Simulation summary

Task: estimate the HSE06 result for Sn_In near the a-HfO2/a-In2O3 interface (3.0 Å into the amorphous In2O3 from interface 1) (remark: one site in one model; shallow levels aren't counted; includes a wider rearrangement of the stack).
Answer: stable charge with the Fermi level at the VBM of amorphous In2O3 3 e and stable charge with the Fermi level at the CBM of amorphous In2O3 1 e